With r²SCAN, we obtain for Al2CS [I-42d, tetragonal] a net spin moment of 0.0 μB/atom.
With r2SCAN+U, we obtain for V2P2O7 [P21/c] a mean atomic volume of 11 Å³/atom.